Simulation summary

In incorporated in Si(001) at ε = −3.7% under As exposure with Δμ(As) = −0.12 eV was studied in r²SCAN, where its surface energy γ equals 0.470 J/m^2, its clearing threshold in Δμ equals -0.965 eV, its mean surface stress equals 1.69 N/m, its distance from a phase boundary equals 0.85 eV and its E_segr equals -0.928 eV.